Q: What does r²SCAN give for orthorhombic Sr3Ni4Cu2P6 in Immm, orthorhombic?
A: The magnitude of the Cu quadrupole coupling constant is 11.6 MHz and the highest nuclear quadrupole resonance frequency of copper is 6.41 MHz.

Q: What does r²SCAN give for Y10Ga3Sb3 in P-62m?
A: The magnitude of the Sb quadrupole coupling constant is 131 MHz and the highest nuclear quadrupole resonance frequency of antimony is 38.4 MHz.

Q: What does r²SCAN+U+rVV10 give for monoclinic KLiCoCl4 in P2_1/m, monoclinic?
A: The magnitude of the Li quadrupole coupling constant is 0.081 MHz, the highest nuclear quadrupole resonance frequency of lithium is 0.042 MHz, the V_zz(Co) is -3.32 ×10²¹ V/m², the EFG asymmetry parameter η at the Co site is 0.10, the magnitude of the Co quadrupole coupling constant is 33.7 MHz and the highest nuclear quadrupole resonance frequency of cobalt is 7.22 MHz.

Task: estimate the r²SCAN result for tetragonal Ba2Au7As in P-4m2, tetragonal.
Answer: magnitude of the As quadrupole coupling constant 82.4 MHz and highest nuclear quadrupole resonance frequency of arsenic 41.2 MHz

Q: What does r²SCAN give for tetragonal SrCa2MgPd in P4/mmm, tetragonal?
A: The magnitude of the Ca quadrupole coupling constant is 3.85 MHz, the highest nuclear quadrupole resonance frequency of calcium is 0.823 MHz, the V_zz(Mg) is -2.87 ×10²¹ V/m², the EFG asymmetry parameter η at the Mg site is 0.00, the magnitude of the Mg quadrupole coupling constant is 13.8 MHz and the highest nuclear quadrupole resonance frequency of magnesium is 4.15 MHz.

Task: estimate the r²SCAN+rVV10 result for Cu2ZnGeTe3S in Cm.
Answer: magnitude of the Zn quadrupole coupling constant 4.74 MHz, highest nuclear quadrupole resonance frequency of zinc 1.37 MHz, V_zz(Ge) 2.38 ×10²¹ V/m², EFG asymmetry parameter η at the Ge site 0.67, magnitude of the Ge quadrupole coupling constant 11.3 MHz and highest nuclear quadrupole resonance frequency of germanium 1.81 MHz

Task: estimate the r²SCAN result for hexagonal BaCu2In3 in P6/mmm, hexagonal.
Answer: magnitude of the Cu quadrupole coupling constant 3.58 MHz, highest nuclear quadrupole resonance frequency of copper 1.79 MHz, V_zz(In) -6.69 ×10²¹ V/m², EFG asymmetry parameter η at the In site 0.26, magnitude of the In quadrupole coupling constant 125 MHz and highest nuclear quadrupole resonance frequency of indium 20.7 MHz

Q: What does r²SCAN give for hexagonal Ti10Ge3Sb3 in P-62m, hexagonal?
A: The magnitude of the Sb quadrupole coupling constant is 156 MHz and the highest nuclear quadrupole resonance frequency of antimony is 42.3 MHz.

Q: What does r²SCAN give for rhombohedral CsRb2KAu4 in R-3m, rhombohedral?
A: The magnitude of the Rb quadrupole coupling constant is 1.02 MHz, the highest nuclear quadrupole resonance frequency of rubidium is 0.512 MHz, the V_zz(K) is -0.124 ×10²¹ V/m², the EFG asymmetry parameter η at the K site is 0.00, the magnitude of the K quadrupole coupling constant is 0.181 MHz and the highest nuclear quadrupole resonance frequency of potassium is 0.090 MHz.

Task: estimate the r²SCAN result for tetragonal CaCo2As2 in I4/mmm, tetragonal.
Answer: magnitude of the Co quadrupole coupling constant 25.2 MHz, highest nuclear quadrupole resonance frequency of cobalt 5.39 MHz, V_zz(As) 13.4 ×10²¹ V/m², EFG asymmetry parameter η at the As site 0.00, magnitude of the As quadrupole coupling constant 101 MHz and highest nuclear quadrupole resonance frequency of arsenic 50.6 MHz

Task: estimate the r²SCAN result for orthorhombic LaMgGa in Pnma, orthorhombic.
Answer: magnitude of the Mg quadrupole coupling constant 0.445 MHz, highest nuclear quadrupole resonance frequency of magnesium 0.127 MHz, V_zz(Ga) -3.88 ×10²¹ V/m², EFG asymmetry parameter η at the Ga site 0.03, magnitude of the Ga quadrupole coupling constant 16.0 MHz and highest nuclear quadrupole resonance frequency of gallium 8.02 MHz

Q: What does r²SCAN give for hexagonal LaFeNi3Cu in P-6m2, hexagonal?
A: The magnitude of the Cu quadrupole coupling constant is 24.1 MHz and the highest nuclear quadrupole resonance frequency of copper is 12.1 MHz.

Task: estimate the r²SCAN result for hexagonal Cs2Co3S4 in P6_3/mmc, hexagonal.
Answer: magnitude of the Co quadrupole coupling constant 76.3 MHz and highest nuclear quadrupole resonance frequency of cobalt 16.0 MHz

Q: What does r²SCAN give for tetragonal TiMo2B2 in P4/mbm, tetragonal?
A: The magnitude of the Mo quadrupole coupling constant is 0.806 MHz, the highest nuclear quadrupole resonance frequency of molybdenum is 0.242 MHz, the V_zz(B) is -0.10 ×10²¹ V/m², the EFG asymmetry parameter η at the B site is 0.15, the magnitude of the B quadrupole coupling constant is 0.099 MHz and the highest nuclear quadrupole resonance frequency of boron is 0.050 MHz.

Q: What does r²SCAN give for hexagonal perovskite Ba3CaRu2O9?
A: The magnitude of the Ru quadrupole coupling constant is 3.35 MHz and the highest nuclear quadrupole resonance frequency of ruthenium is 1.01 MHz.

Task: estimate the r²SCAN result for Na2CaZrO4 in P2/m.
Answer: magnitude of the Zr quadrupole coupling constant 49.1 MHz and highest nuclear quadrupole resonance frequency of zirconium 13.3 MHz

Task: estimate the r²SCAN+U result for monoclinic ZnCoF5 in C2/c, monoclinic.
Answer: magnitude of the Co quadrupole coupling constant 175 MHz and highest nuclear quadrupole resonance frequency of cobalt 36.8 MHz

Q: What does r²SCAN+rVV10 give for tetragonal Na2ZnGe2Se6 in I4/mcm, tetragonal?
A: The magnitude of the Zn quadrupole coupling constant is 3.44 MHz, the highest nuclear quadrupole resonance frequency of zinc is 1.03 MHz, the V_zz(Ge) is 4.29 ×10²¹ V/m², the EFG asymmetry parameter η at the Ge site is 0.65, the magnitude of the Ge quadrupole coupling constant is 20.3 MHz and the highest nuclear quadrupole resonance frequency of germanium is 3.27 MHz.

Task: estimate the r²SCAN+rVV10 result for monoclinic C7H6ClNO in P2_1/c, monoclinic.
Answer: magnitude of the N quadrupole coupling constant 5.28 MHz, highest nuclear quadrupole resonance frequency of nitrogen 4.81 MHz, V_zz(Cl) 34.7 ×10²¹ V/m², EFG asymmetry parameter η at the Cl site 0.13, magnitude of the Cl quadrupole coupling constant 68.5 MHz and highest nuclear quadrupole resonance frequency of chlorine 34.3 MHz

Task: estimate the r²SCAN result for monoclinic Ca2Au3Ge2 in C2/m, monoclinic.
Answer: magnitude of the Ge quadrupole coupling constant 43.4 MHz and highest nuclear quadrupole resonance frequency of germanium 7.06 MHz

Task: estimate the r²SCAN result for CaAu5Ga2 in Immm.
Answer: magnitude of the Ga quadrupole coupling constant 35.7 MHz and highest nuclear quadrupole resonance frequency of gallium 18.1 MHz

Q: What does r²SCAN give for monoclinic CaAu11In in C2/m, monoclinic?
A: The magnitude of the In quadrupole coupling constant is 178 MHz and the highest nuclear quadrupole resonance frequency of indium is 29.7 MHz.

Q: What does r²SCAN give for HfTiAs2 in R3m?
A: The magnitude of the Ti quadrupole coupling constant is 8.95 MHz and the highest nuclear quadrupole resonance frequency of titanium is 1.92 MHz.

Q: What does r²SCAN give for CaTi2Pt2 in I4/mmm?
A: The magnitude of the Ti quadrupole coupling constant is 20.1 MHz and the highest nuclear quadrupole resonance frequency of titanium is 4.31 MHz.